DFT results

- PuCo2Si2 (space group I4/mmm): r2SCAN meta-GGA average volume per atom 14.7 Å^3/atom